Relaxed structures from a DFT study of interstitial B in GaAlAs2 (P-4m2)

They can include metastable forms and reference structures, such as a clean host or a free molecule. Learned potentials proposed many of the starting structures, and made any amorphous part.

A periodic cell (Al12As24BGa12, charge -1), relaxed in r2SCAN with forces of up to 0.18 eV/Å left:
49
Lattice="-4.0142 -8.0284 -5.6691 4.0142 -8.0284 5.6691 -8.0284 4.0142 5.6691" pbc="T T T"
Al -5.932 -6.23 -3.06
Al -2.015 -10.019 -2.837
As -2.04 -7.968 -1.504
As -6.029 -4.15 -1.536
As -2.079 -3.989 -1.511
As -1.946 -11.958 -1.386
As -6.03 -8.102 -1.435
Ga -8.062 -4.022 -0.073
Ga -3.985 -12.037 0.022
Ga -8.014 -8.011 0.006
Ga -4.018 -8.038 -0.014
Ga -0.029 -8.022 -0.033
Ga -4.073 -4.06 -0.041
As 0.072 -13.946 1.069
Ga -1.031 -0.413 1.065
As -3.971 -10.021 1.421
As -8.045 -5.993 1.404
As -3.989 -6.032 1.403
As -0.022 -6.042 1.373
As -4.034 -2.12 1.438
As -7.996 -2.016 1.365
As 0.044 -9.935 1.453
As -0.054 -2.535 1.678
Al -10.065 -1.975 2.678
Al -5.996 -10.008 2.822
Al -5.999 -5.985 2.787
Al -6.027 -2.016 2.82
Al -1.969 -10.061 2.868
Al -1.986 -6.089 2.864
Al -2.096 -2.194 2.951
As 2.321 -7.792 4.14
As -5.908 -7.973 4.191
As -6.032 -4.01 4.25
As -6.019 0.007 4.225
As -6.187 -11.943 4.31
As -1.794 -8.072 4.3
As -2.058 -4.139 4.367
B -7.954 -11.471 5.294
Ga -8.087 -0.114 5.549
Ga -3.878 -8.028 5.62
Ga -7.906 -7.827 5.625
Ga -4.059 -4.043 5.743
Ga 0.392 -8.025 5.86
As -4.008 -6.063 7.105
As -0.036 -5.968 7.15
As -4.003 -1.978 7.082
Al -6.033 -1.832 8.427
Al -5.954 -5.914 8.535
Al -2.054 -5.953 8.568

A periodic cell (Al12As24BGa12, atomic moments summing to 0.5 μB), relaxed in r2SCAN with forces of up to 0.34 eV/Å left:
49
Lattice="-4.0142 -8.0284 -5.6691 4.0142 -8.0284 5.6691 -8.0284 4.0142 5.6691" pbc="T T T"
B -4.287 -6.803 -4.202
Al -2.025 -10.031 -2.858
Al -6.006 -6.147 -2.809
Al -1.982 -5.957 -2.78
As -2.053 -8.007 -1.458
As -2.014 -12.029 -1.45
As -6.05 -8.106 -1.369
As -6.055 -4.075 -1.421
As -1.96 -3.968 -1.383
Ga -3.995 -12.059 0.027
Ga -4.03 -8.045 0.018
Ga -8.044 -4.023 0.005
Ga -4.017 -4.013 -0.03
Ga -0.047 -0.168 0.031
As -4.01 -10.056 1.436
As 0 -9.861 1.374
As -8.038 -6.032 1.421
As -3.989 -6.008 1.391
As 0.01 -6.004 1.435
As -0.006 -2.127 1.429
As -8.066 -2.006 1.411
As -4.012 -2.031 1.421
As 0.035 -13 1.77
Al -6.029 -10.078 2.838
Al -1.993 -10.08 2.828
Al -2.004 -6.054 2.836
Al -5.994 -5.981 2.773
Al -2.004 -2.056 2.844
Al -6.028 -2.003 2.808
As -5.926 -7.999 4.141
As -1.988 -8.07 4.238
As 1.999 -8.059 4.235
As -6.017 -3.999 4.217
As -6.013 -0.016 4.236
As -6.053 -12.066 4.269
As -1.995 -4.059 4.254
Ga -7.947 -7.66 5.406
Ga -8.038 -3.896 5.626
Ga 0.014 -8.056 5.67
Ga -3.987 -8.028 5.666
Ga -4.012 -4.034 5.662
Ga -7.998 -0.033 5.681
Ga -4.039 -0.033 5.702
As 0.027 -6.054 7.089
As -3.995 -6.033 7.083
As -4.022 -2.042 7.103
Al -6.015 -6.011 8.469
Al -1.984 -6.026 8.511
Al -6.006 -2.031 8.518

A periodic cell (Al24As48BGa24, atomic moments summing to 0.5 μB), relaxed in r2SCAN with forces of up to 0.12 eV/Å left:
97
Lattice="8.0284 0 -11.3381 4.0142 12.0426 -5.6691 8.0284 4.0142 11.3381" pbc="T T T"
Ga 11.447 11.256 -15.891
Al 9.972 9.95 -14.042
As 14.037 12.057 -12.777
As 10.045 12.033 -12.744
As 9.952 7.971 -12.627
Ga 12.04 8.018 -11.306
Ga 8.04 12.018 -11.297
Ga 12.044 12.042 -11.324
Ga 7.965 8.024 -11.222
As 8.055 2.039 -10.18
As 8.013 6.019 -9.853
As 12.053 6.017 -9.885
As 12.034 10.043 -9.9
As 16.092 14.081 -9.869
As 7.977 10.06 -9.834
Al 10.005 1.988 -8.604
Al 6.007 5.985 -8.481
Al 10.042 6 -8.48
Al 10.019 10.043 -8.486
Al 14.049 10.05 -8.505
As 6.039 3.933 -7.14
As 10.013 3.962 -7.113
As 6.034 8.028 -7.097
As 10.026 8.027 -7.092
As 14.058 8.047 -7.097
As 9.97 12.044 -7.066
As 14.029 12.053 -7.085
As 5.81 12.141 -7.014
Ga 4.034 3.902 -5.699
Ga 8.014 4 -5.682
Ga 12.032 4.001 -5.683
Ga 8.03 8.022 -5.654
Ga 12.041 8.049 -5.69
Ga 16.043 12.05 -5.664
Ga 7.917 12.067 -5.663
Ga 12.008 12.052 -5.665
As 4.036 5.87 -4.261
As 12.024 6.039 -4.285
As 12.038 10.05 -4.251
As 16.092 14.065 -4.255
As 4.018 1.972 -4.218
As 8.041 2.011 -4.232
As 8.035 6.008 -4.244
As 8.024 10.045 -4.247
As 16.069 10.054 -4.246
As 12.058 14.057 -4.239
As 4.084 9.173 -3.704
Al 14.044 6.122 -2.911
Al 6.031 1.996 -2.819
Al 10.05 2.02 -2.821
Al 2.026 6.04 -2.84
Al 6.039 6.011 -2.822
Al 10.049 6.024 -2.833
Al 10.037 10.038 -2.831
Al 14.048 10.084 -2.846
Al 14.072 14.064 -2.835
Al 6.143 9.95 -2.698
As 2.043 4.048 -1.441
As 6.063 4.009 -1.411
As 10.118 4.024 -1.41
As 14.233 4.197 -1.434
As 10.046 8.03 -1.411
As 14.055 8.089 -1.444
As 10.034 12.048 -1.419
As 14.055 12.07 -1.406
As 6.099 7.96 -1.296
B 16.053 4.488 -0.312
Ga 16.082 8.152 -0.058
Ga 4.042 4.032 -0.003
Ga 8.086 4.012 0
Ga 12.173 4.056 -0.003
Ga 12.062 8.049 -0.007
Ga 8.034 12.075 0.008
Ga 12.041 12.053 -0.002
Ga 8.093 7.987 0.085
As 4.032 2.024 1.418
As 12.062 6.044 1.419
As 8.032 10.059 1.427
As 12.046 10.054 1.424
As 12.046 14.071 1.416
As 8.071 5.984 1.474
Al 14.125 5.942 2.718
Al 6.035 2.011 2.837
Al 10.04 10.069 2.83
Al 6.039 6.021 2.851
Al 10.073 6.013 2.86
Al 10.1 14.136 2.882
Al 13.979 14.108 2.906
As 10.054 8.048 4.23
As 6.024 4.014 4.253
As 10.063 4.012 4.27
As 10.036 12.085 4.255
Ga 8.049 8.06 5.644
Ga 12.065 11.836 5.612
Ga 8.037 4.037 5.666
As 8.041 6.066 7.061
Al 10.027 6.048 8.497

A periodic cell (Al12As24BGa12, charge +2, atomic moments summing to 0.6 μB), relaxed in r2SCAN with forces of up to 0.35 eV/Å left:
49
Lattice="-4.0142 -8.0284 -5.6691 4.0142 -8.0284 5.6691 -8.0284 4.0142 5.6691" pbc="T T T"
Al -6.005 -6.004 -2.934
As -6.006 -7.994 -1.48
As -2.021 -8.015 -1.469
As -6.056 -4.021 -1.465
As -2.073 -4.024 -1.467
As -1.938 -12.065 -1.311
Ga -8.112 -3.957 -0.062
Ga -4.021 -12.004 0.021
Ga -4.016 -7.99 -0.039
Ga -4.057 -4.004 -0.017
Ga 0.039 -0.986 0.791
As 0.018 -14.084 1.208
As -3.994 -9.98 1.404
As -0.002 -6.17 1.407
As -8.049 -5.985 1.367
As -4.008 -6 1.399
As -8.011 -1.977 1.376
As -3.991 -1.968 1.369
As 0.034 -10.017 1.479
As -0.026 -2.885 1.962
Al -6.021 -9.887 2.747
Al -10.034 -2.014 2.73
Al -2.004 -10.011 2.832
Al -2.013 -6.021 2.824
Al -6.02 -5.946 2.778
Al -6.005 -1.949 2.778
Al -9.914 -6.085 2.939
Al -2.156 -2.076 2.967
As -6.211 -11.849 4.242
As -1.936 -8.006 4.247
As -5.973 -7.938 4.219
As -6.027 -3.96 4.207
As -6.042 0.06 4.207
As 2.198 -7.864 4.293
As -2.075 -4.068 4.341
B -8.016 -11.443 5.28
Ga -8.065 -0.268 5.54
Ga -3.963 -7.991 5.638
Ga -8.024 -4.096 5.615
Ga -4.021 0.048 5.6
Ga -7.926 -7.94 5.676
Ga 0.081 -7.928 5.677
Ga -4.083 -4.018 5.7
As -4.013 -1.946 7.034
As -4.048 -6.008 7.097
As -0.049 -5.956 7.137
Al -5.997 -1.915 8.438
Al -2.091 -5.912 8.522
Al -5.972 -5.952 8.562

A periodic cell (Al12As24BGa12, charge -1), relaxed in r2SCAN with forces of up to 0.38 eV/Å left:
49
Lattice="-4.0142 -8.0284 -5.6691 4.0142 -8.0284 5.6691 -8.0284 4.0142 5.6691" pbc="T T T"
Ga -4.053 -8.029 -5.542
B -4.356 -6.698 -4.048
Al -2.044 -10.025 -2.85
Al -2.052 -5.946 -2.862
Al -5.981 -6.305 -2.773
As -2.074 -7.978 -1.486
As -6.032 -4.14 -1.454
As -1.971 -12.019 -1.447
As -1.961 -3.962 -1.411
As -6.131 -8.19 -1.273
Ga -4.008 -4.01 -0.052
Ga -3.949 -12.091 0.039
Ga -4.046 -8.063 0.006
Ga -8.026 -4.05 -0.03
Ga -0.003 -3.995 0.023
As -0.001 -9.818 1.322
As -3.983 -10.074 1.425
As -8.055 -6.035 1.43
As -3.973 -6.005 1.365
As 0.014 -5.967 1.431
As -0.026 -2.059 1.428
As -8.067 -2.034 1.397
As -4.016 -2.035 1.42
As 0.068 -12.854 1.722
Al -5.979 -5.96 2.733
Al -6.003 -10.098 2.822
Al -1.953 -10.136 2.805
Al -1.999 -6.071 2.834
Al -6.034 -1.992 2.808
Al 2.006 -6.055 2.882
Al -2.014 -2.072 2.864
As -5.862 -7.983 4.05
As -1.983 -8.106 4.216
As -6.022 -3.993 4.207
As -6.064 -12.058 4.277
As 2.016 -8.06 4.271
As -1.975 -4.085 4.267
As -6.033 -0.009 4.256
Ga -7.839 -7.677 5.365
Ga -3.984 -8.057 5.644
Ga -8.057 -3.848 5.607
Ga 0.009 -8.055 5.668
Ga -4.011 -4.053 5.656
Ga -4.086 -0.081 5.776
As -4.006 -6.054 7.076
As 0.029 -6.08 7.119
As -4.041 -2.097 7.146
Al -6.037 -5.991 8.462
Al -1.992 -6.02 8.517

A periodic cell (Al24As48BGa24, atomic moments summing to 0.5 μB), relaxed in r2SCAN with forces of up to 0.10 eV/Å left:
97
Lattice="8.0284 0 -11.3381 4.0142 12.0426 -5.6691 8.0284 4.0142 11.3381" pbc="T T T"
Al 10.049 10.027 -14.192
As 10.025 8.044 -12.759
As 14.022 12.047 -12.796
As 10.024 12.007 -12.735
Ga 12.037 8.044 -11.347
Ga 12.033 12.058 -11.335
B 7.515 1.257 -10.03
As 12.042 6.041 -9.915
As 8.034 6.207 -9.926
As 12.039 10.047 -9.92
As 8.017 10.107 -9.889
As 16.039 14.034 -9.942
As 8.2 2.944 -9.459
Al 10.045 6.054 -8.495
Al 14.046 10.044 -8.51
Al 10.038 10.062 -8.498
Al 10.219 2.095 -8.374
As 5.988 3.969 -7.109
As 6.024 8.01 -7.108
As 14.048 8.041 -7.094
As 10.041 8.055 -7.084
As 5.964 12.033 -7.064
As 10.024 12.066 -7.085
As 14.041 12.052 -7.1
As 10.123 4.098 -6.985
Ga 4.005 0.037 -5.652
Ga 8.015 4.016 -5.691
Ga 8.023 8.034 -5.679
Ga 12.049 8.052 -5.663
Ga 7.999 12.04 -5.681
Ga 16.053 12.049 -5.684
Ga 12.036 12.059 -5.673
Ga 12.104 4.071 -5.585
As 8.016 2.02 -4.251
As 8.021 6.025 -4.262
As 4.012 9.907 -4.27
As 8.025 10.041 -4.256
As 16.058 10.044 -4.257
As 12.053 14.066 -4.253
As 16.068 14.059 -4.265
As 3.999 2.027 -4.234
As 4.018 6.003 -4.25
As 12.071 6.078 -4.195
As 12.039 10.057 -4.246
Al 6.009 10.027 -2.868
Al 14.062 14.068 -2.852
Al 6.011 2.021 -2.837
Al 10.026 2.013 -2.848
Al 6.023 6.034 -2.839
Al 10.026 6.033 -2.84
Al 14.085 6.029 -2.815
Al 10.029 10.045 -2.842
Al 14.052 10.053 -2.849
As 2.061 4.039 -1.474
As 13.989 3.959 -1.51
As 6.025 4.029 -1.426
As 10.016 4.02 -1.44
As 6.019 8.041 -1.426
As 10.034 8.04 -1.427
As 14.06 8.052 -1.418
As 10.033 12.051 -1.431
As 14.048 12.065 -1.441
Ga 16.119 8.341 -0.141
Ga 4.03 4.042 0.003
Ga 8.023 4.028 -0.005
Ga 12.03 4.01 -0.035
Ga 8.023 8.036 -0.006
Ga 12.038 8.042 0.001
Ga 8.009 12.038 -0.033
Ga 12.046 12.046 -0.015
Ga 16.045 12.179 -0.013
As 4.05 2.017 1.402
As 8.021 6.032 1.416
As 12.022 6.016 1.388
As 8.021 10.044 1.411
As 12.044 10.043 1.416
As 12.042 14.051 1.403
Al 6.042 2.021 2.836
Al 14.02 5.926 2.804
Al 6.021 6.033 2.836
Al 10.028 6.03 2.823
Al 10.029 10.027 2.82
Al 14.054 10.013 2.824
Al 10.017 14.003 2.783
Al 14.032 14.056 2.845
As 10.047 4.027 4.239
As 10.029 8.029 4.241
As 10.029 12.025 4.23
As 6.026 4.029 4.253
Ga 12.046 11.967 5.635
Ga 11.921 15.882 5.629
Ga 8.04 4.02 5.655
Ga 8.026 8.035 5.663
Ga 12.036 8.031 5.671
As 8.035 6.025 7.084
Al 10.022 5.999 8.512
Al 10.045 10.071 8.478

A periodic cell (Al12As24BGa12, atomic moments summing to 0.5 μB), relaxed in r2SCAN with forces of up to 0.74 eV/Å left:
49
Lattice="-4.0142 -8.0284 -5.6691 4.0142 -8.0284 5.6691 -8.0284 4.0142 5.6691" pbc="T T T"
As -4.023 -5.861 -3.423
Al -2.059 -9.986 -2.905
Al -6.262 -6.032 -2.591
As -2.116 -12.027 -1.585
As -6.069 -8.11 -1.36
As -1.965 -8.104 -1.353
As -6.108 -3.973 -1.326
As -1.953 -3.947 -1.324
Ga -4.014 -8.045 0.002
Ga -4.023 -4.016 0.003
Ga 0.03 -8.17 0.061
Ga -8.115 -4.021 0.063
Ga 0.037 -3.967 0.072
B -0.03 -14.151 0.331
As -0.02 -10.287 1.323
As -0.023 -1.877 1.35
As -4 -10.071 1.384
As -8.05 -6.056 1.421
As -0.018 -6.072 1.377
As -3.999 -6.022 1.391
As -8.067 -1.995 1.438
As -4.043 -2.031 1.436
Al -6.001 -10.081 2.785
Al -1.991 -10.107 2.789
Al 1.956 -6.077 2.796
Al -6.005 -6.009 2.778
Al -1.998 -6.049 2.818
Al -2.004 -2.013 2.798
Al -6.048 -2.034 2.85
Al -9.824 -1.996 3.125
As -5.964 -12.123 4.13
As 1.898 -8.155 4.073
As -5.954 -8.03 4.108
As -2.003 -8.085 4.196
As -6.035 -4.053 4.241
As -2.005 -4.029 4.208
As -6.033 -0.024 4.247
Ga -8.059 -8.173 5.341
Ga -4.015 -8.054 5.615
Ga 0.003 -8.105 5.62
Ga -4.011 -4.05 5.637
Ga 0.002 -4.03 5.626
Ga -4.056 -0.068 5.711
As -4.006 -6.068 7.041
As 0.033 -6.074 7.012
As -4.035 -2.075 7.108
Al -6.058 -6.147 8.39
Al -1.973 -6.101 8.424
Ga -4.065 -4.025 11.037

A periodic cell (Al24As48BGa24, atomic moments summing to 0.5 μB), relaxed in r2SCAN with forces of up to 0.12 eV/Å left:
97
Lattice="8.0284 0 -11.3381 4.0142 12.0426 -5.6691 8.0284 4.0142 11.3381" pbc="T T T"
Al 10.053 10.02 -14.189
As 10.097 12.072 -12.851
As 10.082 7.975 -12.842
As 14.039 12.035 -12.746
Ga 7.974 0.045 -11.256
Ga 8.031 4.057 -11.334
Ga 12.02 7.994 -11.341
Ga 12.024 12.053 -11.337
B 8.021 10.009 -10.876
As 8.02 6.118 -9.974
As 8.022 2.069 -9.891
As 12.028 6.002 -9.91
As 12.032 10.022 -9.924
As 16.04 14.044 -9.908
As 8.025 10.177 -8.981
Al 10.024 2.01 -8.479
Al 10.005 6.018 -8.527
Al 14.043 10.023 -8.498
Al 14.038 14.039 -8.49
Al 10.284 10.024 -8.22
As 6.012 4.03 -7.095
As 10.019 4.024 -7.082
As 14.043 8.014 -7.081
As 14.045 12.03 -7.078
As 10.074 7.942 -7.005
As 5.974 7.953 -7.002
As 5.952 12.106 -6.979
As 10.099 12.101 -6.983
Ga 4.014 3.931 -5.663
Ga 8.01 4.012 -5.667
Ga 12.029 4.011 -5.661
Ga 16.051 12.034 -5.662
Ga 8.024 8.015 -5.629
Ga 12.072 7.967 -5.611
Ga 8.028 12.039 -5.631
Ga 12.09 12.07 -5.592
As 4.015 1.867 -4.3
As 4.013 10.019 -4.256
As 12.029 10.006 -4.251
As 16.053 10.016 -4.254
As 8.021 2.005 -4.242
As 4.007 5.937 -4.24
As 8.022 6.004 -4.22
As 12.056 5.981 -4.19
As 8.021 10.027 -4.224
As 16.048 14.035 -4.227
As 12.036 14.076 -4.217
Al 2.021 1.972 -2.854
Al 6.001 1.976 -2.851
Al 14.029 9.988 -2.865
Al 6.004 6.003 -2.823
Al 10.029 6.013 -2.81
Al 14.063 5.999 -2.793
Al 6.002 10.033 -2.829
Al 10.035 10.03 -2.823
Al 10.026 14.047 -2.815
Al 14.031 14.052 -2.831
As 13.975 11.996 -1.5
As 2.002 3.979 -1.428
As 5.995 3.988 -1.429
As 10.022 4.001 -1.41
As 14.041 3.995 -1.392
As 5.998 8.025 -1.426
As 10.024 8.027 -1.41
As 14.047 8.021 -1.41
As 10.025 12.038 -1.406
Ga 16.043 12.091 -0.201
Ga 16.052 15.969 -0.23
Ga 3.998 3.999 0
Ga 8.003 4.003 -0.01
Ga 12.024 3.997 0.016
Ga 8.002 8.032 -0.011
Ga 12.034 8.018 0
Ga 8.016 12.036 0.012
Ga 12.038 12.02 0.003
As 4.004 2.009 1.447
As 7.987 6.025 1.39
As 12.028 6.016 1.42
As 8.022 10.026 1.43
As 12.036 10.024 1.426
As 12.035 14.044 1.425
Al 6.007 6.013 2.837
Al 9.992 6.05 2.785
Al 14.049 6.068 2.815
Al 10.032 10.024 2.845
Al 14.059 10.043 2.81
Al 10.02 14.042 2.844
Al 13.793 14.047 3.12
As 9.96 4.055 4.168
As 10.032 8.013 4.248
As 6.009 4.011 4.261
As 10.027 12.03 4.255
Ga 8.023 4.025 5.673
Ga 8.027 8.011 5.666
Ga 11.998 11.973 5.723
As 8.023 6.012 7.104
Al 10.043 9.972 8.481

A periodic cell (Al12As24BGa12, charge +1), relaxed in r2SCAN with forces of up to 0.12 eV/Å left:
49
Lattice="-4.0142 -8.0284 -5.6691 4.0142 -8.0284 5.6691 -8.0284 4.0142 5.6691" pbc="T T T"
Al -1.923 -5.957 -2.666
Al -6.176 -5.947 -2.692
As -2.036 -12.042 -1.471
As -5.993 -8.053 -1.473
As -2.036 -8.064 -1.43
As -1.961 -3.973 -1.311
As -6.164 -3.949 -1.319
Ga -4.035 -8.071 0.025
Ga -8.194 -4.057 0.047
Ga -4.053 -4.048 0.019
Ga 0.051 -15.01 0.745
As 0.029 -1.974 1.203
As -4.044 -10.093 1.447
As -0.014 -9.9 1.417
As -8.026 -6.096 1.391
As -4.001 -6.059 1.423
As -8.106 -2.035 1.425
As -4.028 -2.045 1.412
As 0.051 -6.048 1.459
As -0.036 -13.155 1.986
Al -10.047 -6.019 2.748
Al -1.972 -2.002 2.728
Al -6.086 -10.162 2.832
Al -2.03 -10.028 2.841
Al -6.022 -6.099 2.805
Al -1.982 -6.035 2.828
Al -6.051 -2.082 2.801
As -6.192 -12.245 4.22
As 2.204 -8.172 4.246
As -6.016 -8.122 4.211
As -1.95 -8.035 4.245
As -6.019 -4.085 4.199
As -1.974 -3.996 4.178
As -6.023 -0.082 4.193
B -8.011 3.46 5.299
Ga -3.996 -8.081 5.636
Ga 0.11 -8.113 5.631
Ga -8.037 -7.765 5.551
Ga -3.997 -4.044 5.594
Ga -8.012 -3.943 5.63
Ga -4.016 -0.051 5.604
Ga -0.01 -4.034 5.656
Ga -7.957 -0.064 5.697
As -4.008 -6.066 7.006
As 0.035 -6.083 7.023
As -4.011 -2.052 7.027
Al -1.997 -6.151 8.403
Al -5.995 -6.093 8.442
Al -5.941 -2.078 8.526

A periodic cell (Al12As24BGa12, net moment 1 μB), relaxed in HSE06 with forces of up to 0.29 eV/Å left:
49
Lattice="-4.0142 -8.0284 -5.6691 4.0142 -8.0284 5.6691 -8.0284 4.0142 5.6691" pbc="T T T"
B -4.396 -6.689 -4.271
Al -6.041 -6.168 -2.834
As -2.015 -12.056 -1.445
As -6.042 -8.115 -1.37
As -2.03 -8.022 -1.438
As -6.055 -4.095 -1.438
As -1.933 -3.974 -1.354
Ga -4.021 -8.043 0.02
Ga -8.051 -4.029 -0.002
Ga -4.014 -4.022 -0.032
Ga -0.074 -0.111 0.005
As -4.007 -10.061 1.421
As -0.006 -9.871 1.36
As -8.035 -6.032 1.425
As -3.986 -6.016 1.4
As 0.017 -5.986 1.442
As 0.006 -2.06 1.445
As -8.027 -2.014 1.403
As -4.011 -2.024 1.403
As 0.111 -12.944 1.912
Al -6.023 -10.082 2.824
Al -1.991 -10.102 2.815
Al -1.999 -6.055 2.839
Al -10.038 -6.027 2.829
Al -5.995 -5.995 2.781
Al -2.009 -2.052 2.834
Al -6.008 -2 2.815
Al -9.93 -1.961 2.914
As -5.94 -8.018 4.15
As -2.004 -8.084 4.222
As 1.981 -8.089 4.208
As -1.999 -4.055 4.248
As -6.017 -4.005 4.217
As -6.009 -0.006 4.241
As -6.064 -12.058 4.269
Ga -7.959 -7.727 5.439
Ga -0.003 -8.053 5.648
Ga -8.027 -3.88 5.627
Ga -3.993 -8.032 5.661
Ga -4.016 -4.031 5.656
Ga 0.008 -4.037 5.683
Ga -7.973 0.008 5.714
Ga -4.03 -0.028 5.701
As -0.007 -6.057 7.079
As -4.009 -6.034 7.076
As -4.02 -2.043 7.097
Al -6.032 -6.052 8.456
Al -2.005 -6.02 8.509
Al -6.006 -2.051 8.516

A periodic cell (Al12As24BGa12, net moment 1 μB), relaxed in DD-RSH-CAM with forces of up to 0.30 eV/Å left:
49
Lattice="-4.0142 -8.0284 -5.6691 4.0142 -8.0284 5.6691 -8.0284 4.0142 5.6691" pbc="T T T"
B -4.399 -6.673 -4.262
Al -2.008 -10.042 -2.835
Al -6.047 -6.169 -2.834
As -2.018 -12.062 -1.452
As -6.043 -8.117 -1.374
As -2.031 -8.019 -1.446
As -6.057 -4.097 -1.442
As -1.931 -3.975 -1.358
Ga -4.02 -8.044 0.02
Ga -8.049 -4.03 0.002
Ga -4.013 -4.022 -0.034
Ga -0.071 -0.104 0
As -4.005 -10.062 1.426
As -0.005 -9.873 1.363
As -8.036 -6.035 1.432
As -3.986 -6.015 1.405
As 0.013 -5.985 1.445
As -8.029 -2.012 1.406
As -4.011 -2.026 1.411
As 0.008 -2.052 1.454
As 0.107 -12.924 1.937
Al -6.021 -10.084 2.821
Al -1.988 -10.106 2.813
Al -2 -6.059 2.839
Al -5.995 -5.996 2.781
Al -2.008 -2.053 2.834
Al -6.011 -2.001 2.814
Al -9.935 -1.96 2.907
As -5.938 -8.022 4.142
As -1.999 -8.088 4.216
As 1.981 -8.086 4.201
As -1.998 -4.057 4.24
As -6.015 -4.006 4.21
As -6.009 -0.005 4.234
As -6.06 -12.057 4.264
Ga -7.958 -7.739 5.438
Ga -8.028 -3.879 5.622
Ga 0 -8.055 5.651
Ga -3.99 -8.031 5.658
Ga -4.014 -4.034 5.656
Ga 0.008 -4.037 5.682
Ga -7.97 0.014 5.716
Ga -4.032 -0.029 5.701
As -0.009 -6.057 7.084
As -4.012 -6.035 7.083
As -4.02 -2.045 7.102
Al -6.034 -6.053 8.458
Al -2.008 -6.02 8.508
Al -6.008 -2.053 8.511

A periodic cell (Al12As24BGa12, atomic moments summing to 0.5 μB), relaxed in r2SCAN with forces of up to 0.25 eV/Å left:
49
Lattice="-4.0142 -8.0284 -5.6691 4.0142 -8.0284 5.6691 -8.0284 4.0142 5.6691" pbc="T T T"
B -4.406 -6.695 -4.278
Al -6.045 -6.171 -2.846
As -2.01 -12.046 -1.44
As -6.047 -8.112 -1.375
As -2.029 -8.018 -1.442
As -6.054 -4.098 -1.438
As -1.932 -3.96 -1.351
Ga -4.023 -8.041 0.012
Ga -8.045 -4.026 -0.001
Ga -4.014 -4.028 -0.027
Ga -0.068 -0.117 0
As -4.004 -10.06 1.416
As -0.01 -9.869 1.367
As -8.032 -6.033 1.419
As -4 -6.021 1.405
As 0.023 -5.985 1.434
As 0.005 -2.061 1.447
As -8.032 -2.016 1.41
As -4.001 -2.025 1.403
As 0.114 -12.957 1.906
Al -6.019 -10.08 2.823
Al -1.998 -10.091 2.824
Al -1.998 -6.057 2.825
Al -10.033 -6.021 2.826
Al -6.004 -5.995 2.79
Al -2.006 -2.06 2.841
Al -6.003 -1.998 2.809
Al -9.933 -1.951 2.918
As -2.006 -8.072 4.225
As 1.985 -8.085 4.207
As -5.942 -8.02 4.155
As -1.999 -4.068 4.248
As -6.021 -3.997 4.215
As -6.008 -0.014 4.247
As -6.058 -12.058 4.264
Ga -7.956 -7.731 5.453
Ga 0.001 -8.056 5.647
Ga -8.028 -3.885 5.63
Ga -3.994 -8.037 5.662
Ga -4.016 -4.03 5.656
Ga 0.009 -4.039 5.681
Ga -7.975 0.014 5.714
Ga -4.031 -0.036 5.704
As -0.017 -6.059 7.074
As -4.003 -6.035 7.071
As -4.023 -2.046 7.104
Al -6.026 -6.041 8.453
Al -2.007 -6.028 8.515
Al -6.009 -2.042 8.52

A periodic cell (Al12As24BGa12, charge +1), relaxed in DD-RSH-CAM:
49
Lattice="-4.0142 -8.0284 -5.6691 4.0142 -8.0284 5.6691 -8.0284 4.0142 5.6691" pbc="T T T"
Al -1.927 -5.971 -2.669
Al -6.176 -5.943 -2.686
As -2.042 -12.06 -1.496
As -5.995 -8.055 -1.48
As -2.029 -8.077 -1.445
As -1.971 -3.985 -1.311
As -6.179 -3.949 -1.313
Ga -4.032 -8.081 0.014
Ga -4.068 -4.054 0.016
Ga -8.208 -4.056 0.063
Ga -0.027 -14.997 0.755
As 0.016 -1.959 1.197
As -0.016 -9.919 1.418
As -8.02 -6.099 1.4
As -4.003 -6.07 1.419
As -8.098 -2.031 1.437
As -4.033 -2.047 1.411
As -4.052 -10.099 1.453
As 0.05 -6.05 1.468
As -0.032 -13.131 2.016
Al -10.055 -6.027 2.736
Al -1.975 -2.002 2.721
Al -6.092 -10.168 2.849
Al -2.032 -10.045 2.836
Al -6.012 -6.097 2.808
Al -1.99 -6.042 2.823
Al -6.043 -2.092 2.799
As -6.207 -12.246 4.24
As 2.205 -8.203 4.238
As -6.01 -8.121 4.207
As -1.948 -8.046 4.231
As -6.027 -4.087 4.202
As -1.972 -3.997 4.169
As -6.025 -0.093 4.194
B -8.025 3.464 5.293
Ga -8.042 -7.782 5.537
Ga -3.987 -8.081 5.636
Ga 0.108 -8.114 5.625
Ga -3.998 -4.05 5.598
Ga -8.02 -3.952 5.636
Ga -4.014 -0.057 5.611
Ga -0.004 -4.042 5.653
Ga -7.964 -0.063 5.703
As -4.004 -6.071 7.019
As 0.034 -6.08 7.034
As -4.01 -2.06 7.037
Al -1.997 -6.153 8.417
Al -6 -6.118 8.432
Al -5.942 -2.107 8.525

A periodic cell (Al12As24BGa12, atomic moments summing to 0.5 μB), relaxed in r2SCAN with forces of up to 0.23 eV/Å left:
49
Lattice="-4.0142 -8.0284 -5.6691 4.0142 -8.0284 5.6691 -8.0284 4.0142 5.6691" pbc="T T T"
B -3.479 -9.26 -4.358
Al -6.019 -6.016 -2.859
Al -2.036 -6.013 -2.862
As -2.067 -4.02 -1.451
As -1.985 -11.965 -1.443
As -6.014 -8.029 -1.442
As -1.996 -7.982 -1.412
As -6.014 -4.02 -1.436
Ga -4.004 -12.022 -0.015
Ga -0.013 -11.999 -0.009
Ga -0.002 -8.103 0.013
Ga -3.998 -8.024 -0.014
Ga -8.023 -4.004 -0.027
Ga -4.037 -4.036 0.014
As -0.013 -13.951 1.398
As 0.014 -10.052 1.443
As -3.993 -10.013 1.399
As 0.012 -6.154 1.425
As -8.008 -6.015 1.385
As -4.016 -6.033 1.427
As -8.05 -2.009 1.41
As -4.053 -2.008 1.4
As -0.168 -2.928 1.881
Al -5.998 -9.974 2.784
Al -1.998 -10.035 2.834
Al -6.02 -6.006 2.835
Al -2.015 -6.036 2.846
Al -10.006 -5.907 2.795
Al -6.047 -2.002 2.825
Al 2.003 -10.006 2.872
Al 2.014 -5.982 2.855
Al -2.194 -2.084 2.97
As -5.963 -11.974 4.155
As -6.028 -8.004 4.237
As -6.037 -4.007 4.246
As -6.025 0.02 4.226
As -2.001 -8.036 4.253
As 2.046 -7.987 4.266
As -2.1 -4.086 4.36
Ga -8.075 -0.266 5.525
Ga -7.925 -11.871 5.613
Ga -4.022 -8.034 5.659
Ga 0.024 -8.008 5.667
Ga -4.018 -0.001 5.66
Ga -4.085 -4.056 5.752
As -4.043 -6.065 7.132
As 0.001 -6.005 7.082
As -4.025 -1.991 7.091
Al -2.014 -5.989 8.489
